Calculated properties

r2SCAN+U gives SrFe₂P₄O₁₄ [No. 2] (at a temperature of 600 K) a cutoff frequency for 50% of the phonon heat transport in 100 nm grains of 95 1/cm and a cutoff frequency for 90% of the phonon heat transport in 100 nm grains of 405 1/cm.
r2SCAN+rVV10 gives C4H14F5N2Sc [Ibam] a first moment of the normalized nitrogen partial phonon density of states of 735 1/cm, a first moment of the normalized hydrogen partial phonon density of states of 1740 1/cm, a first moment of the normalized scandium partial phonon density of states of 305 1/cm, a first moment of the normalized carbon partial phonon density of states of 815 1/cm and a first moment of the normalized fluorine partial phonon density of states of 245 1/cm.
r2SCAN meta-GGA gives MoSi2-type PdTi₂ [No. 139] a max. phonon frequency of 316 1/cm, a phonon band center of 187 1/cm, a Debye temperature Θ_D based on the mean phonon frequency ⟨ω⟩ of 358 K, a maximum phonon gap width Δω_max of 10 1/cm, a vibrational zero-point energy of 34.7 meV atom⁻¹ and a heat capacity per unit mass at constant volume and 298 K of 0.343 J g⁻¹ K⁻¹.
r2SCAN+rVV10 gives NbAg₃Te₂S₂ [No. 35] (at a temperature of 300 K) a κ_L along a of 1.9 W m-1 K-1, a b-direction phonon thermal conductivity k_ph of 2.2 W m-1 K-1 and a c-axis phonon thermal conductivity k_ph of 2.1 W m-1 K-1.
r2SCAN+U predicts that melilite-type CoBa₂Si₂O₇ has a max. phonon frequency of 1047 1/cm, a highest zone-centre LO frequency of 1041 1/cm, a phonon band center of 401 1/cm, a Debye temperature Θ_D based on the mean phonon frequency ⟨ω⟩ of 770 K, a maximum phonon gap width Δω_max of 164 1/cm and a vibrational zero-point energy of 74.7 meV atom⁻¹.
r2SCAN meta-GGA predicts that the barium magnesium platinum oxide Ba₃MgPt₂O₉ [No. 194] has a dω_max/dP of 8.0 cm-1/GPa, a Gruneisen parameter of the highest phonon mode of 1.27, a minimum of −∂ln ω_i/∂ln V over modes with ω_i ≥ 50 cm-1 of 0.2 and a K of 114 GPa.
r2SCAN+rVV10 predicts that ZnSnAs2 [R3m] (at 300 K) has a cubic anharmonicity of the forces at classical thermal amplitudes as a percentage of the harmonic term of 18, a four-phonon percentage of the total scattering rate of heat-carrying phonons of 12 and a coherences' conductivity κ_C as a percentage of total lattice thermal conductivity of 0.00.
r2SCAN meta-GGA predicts that cubic pyrochlore yttrium pyrogermanate has a first moment of the normalized yttrium partial phonon density of states of 188 1/cm, a first moment of the normalized germanium partial phonon density of states of 278 1/cm and a first moment of the normalized oxygen partial phonon density of states of 476 1/cm.
r2SCAN meta-GGA predicts that KZn2(HPO4)(PO4) [P-1] has an ω_LO,max of 3102 1/cm.
r2SCAN meta-GGA gives BaGa2O4 [P6322] a mean optical dielectric constant of 3.21.
r2SCAN and r2SCAN+rVV10 gives Ag₂BaGeSeS₃ [No. 8] a maximum electronic contribution to the Pockels coefficient of 1.35 pm/V.
r2SCAN meta-GGA gives TiAs₂O₇ (titanium pyroarsenate) [No. 14] (at a temperature of 600 K) a lattice thermal conductivity along the a axis within a single 100 nm grain of 1.9 W m-1 K-1, an intragranular κ_lat along the b axis (grain size 100 nm) of 1.5 W m-1 K-1 and a lattice thermal conductivity κ_L of an individual 100 nm crystallite along the c axis of 1.5 W m-1 K-1.
HSE06 + spin-orbit coupling predicts that electrons in ScCl3 [R-3] has a Seebeck coefficient at 600 K and a carrier concentration of 1e+18 cm⁻³ of -839 μV K⁻¹, a Seebeck coefficient at 600 K and a carrier concentration of 1e+19 cm⁻³ of -641 μV K⁻¹, a Seebeck coefficient at 600 K and a carrier concentration of 1e+20 cm⁻³ of -442 μV K⁻¹ and a Seebeck coefficient at 600 K and a carrier concentration of 1e+21 cm⁻³ of -242 μV K⁻¹.
r2SCAN + spin-orbit coupling gives DyIrSi3 [I4mm] (remark: The undoped crystal's own electrons and holes change the coefficient by 10 μV/K or more up to 10²¹ per cm³ at 300 K, up to 10²¹ at 600 K and up to 10²¹ at 900 K, and the second set's often at heavier doping and lower temperature too. Those values hang on the overlap, and on giving electrons and holes the same relaxation time. In the DFT code and without spin-orbit coupling, HSE06 gives these bands no gap) a S (undoped, τ ∝ 1/DOS, 300 K) of 7 μV K⁻¹, a S (undoped, τ ∝ 1/DOS, 600 K) of 11 μV K⁻¹ and a S (undoped, τ ∝ 1/DOS, 900 K) of 14 μV K⁻¹.
r2SCAN meta-GGA gives 1T-RhTe2 [P-3m1] a superconducting pairing gap of 0.63 meV, a relative spread of the superconducting gap of 37 %, a London magnetic penetration depth of 54 nm, a ξ of 120 nm, an electronic heat capacity coefficient renormalised by electron-phonon coupling of 7.5 mJ/(K² mol of formula units) and a density of states at the Fermi level for both spins of 0.57 per eV per atom.
r2SCAN + spin-orbit coupling gives the barium antimonide BaSb₂ [No. 11] (remark: The undoped crystal's own electrons and holes change the coefficient by 10 μV/K or more up to 10²⁰ per cm³ at 300 K, up to 10²⁰ at 600 K and up to 10²⁰ at 900 K, and the second set's often at heavier doping and lower temperature too. Those values, of which some even have their sign reversed, hang on the overlap, and on giving electrons and holes the same relaxation time. r2SCAN can close a real gap. HSE06 gives these bands no gap) an intrinsic conductivity normalised by the scattering time τ along the axis of highest σ at 300 K of 15 ×10¹⁸ per Ω m s, an intrinsic conductivity normalised by the scattering time τ along the axis of highest σ at 600 K of 23 ×10¹⁸ per Ω m s, an intrinsic conductivity normalised by the scattering time τ along the axis of highest σ at 900 K of 34 ×10¹⁸ per Ω m s, an undoped σ/τ along the second-best conducting axis at 300 K of 10 ×10¹⁸ per Ω m s, an undoped σ/τ along the second-best conducting axis at 600 K of 14 ×10¹⁸ per Ω m s and an undoped σ/τ along the second-best conducting axis at 900 K of 17 ×10¹⁸ per Ω m s.